Calculated properties

[PBE+SOC] gold, (111) surface plane, 9.3 Å thick film: DOS within ~0.2 eV of E_F = 0.318 states/eV per atom
[DFT (LDA)] hexagonal titanium monoaluminide [P6̄m2], (112̄0) surface plane, 10.1 Å thick film: DOS within ~0.2 eV of E_F = 0.902 states/eV per atom